formula; case; theory; remark; reactant adsorption energy (negative if bound) [eV]; final-state energy with the by-product desorbed, referenced to the isolated reactants [eV]; energy of reaction ΔE_r at the most favourable site studied (reactants and products both separated) [eV]; E(adsorbed products before desorption) − E(separated reactants) [eV]; gaseous product desorption energy [eV]
(101)-oriented alpha-cristobalite SiO₂ with a silanol number of 4.9 OH/nm2 (all single silanols); "reaction O-Ge(OEt)3* + Te(SiMe3)2 → O-Ge(OEt)2(Te(SiMe3))* + SiMe3(OEt) (ligand swap with a co-reactant; following O-H* + Ge(OEt)4 → O-Ge(OEt)3* + EtOH; the grafted Ge is bonded to one O of the surface), computational cell spanning 1.63 nm^2"; HSE06-D3(BJ)//r²SCAN+rVV10; not checked against measurements; -0.79; -0.78; -0.98; -1.47; 0.70